According to B3LYP-D4/C-PCM, the second intermediate in the aqueous cleavage of the Hf-O bond of HfF3-OSi(OH)3 (a cluster model of a silicate of Hf) by HF2⁻ (3 further explicit waters, etchant at 1 mol/L, a path on which the metal first binds the new group; at this point: with the bond whole and a new group other than water on the metal) has a Hf-O distance (bond to the leaving group) of 2.264 Å.
According to B3LYP-D4/C-PCM, the third transition state in the aqueous cleavage of the Hf-O bond of Hf(OH)3-OTi(OH)3 (a cluster model of doped or mixed HfO2) by H2O2 (keeping its O-O bond) (3 further explicit waters, etchant at 1 mol/L, a path on which the metal first binds the new group; at this point: Hf-O breaks) has a Hf-O distance (bond to the leaving group) of 3.251 Å and a magnitude of the imaginary frequency of 104 cm-1.